Simulation summary

an N dangling bond (backed by two Si) with added H near the interface of Si3N4 on the polar faces of Al0.25Ga0.75N, 1.8 Å into the amorphous Si3N4 from interface 2, the N face, (000-1), of Al0.25Ga0.75N against Si3N4
functional: r²SCAN
remark: one site in one model; a lower structure may be missing; the defect moves or rebonds away from this site; not checked against measurements
binding energy of H relative to an interstitial H 5.7 Å into the amorphous Si3N4, EF at the conduction-band minimum of Al0.25Ga0.75N (positive = bound): 0.08 eV